{"compound": "ScZnAlO4", "space_group": "Imma", "method": "DFT (PBEsol)", "VRH shear modulus G [GPa]": 85.86, "Hill Young's modulus E_H [GPa]": 221.3, "Hill-averaged Poisson ratio": 0.289, "polycrystalline longitudinal sound velocity [km/s]": 8.010, "polycrystalline transverse sound velocity [km/s]": 4.364}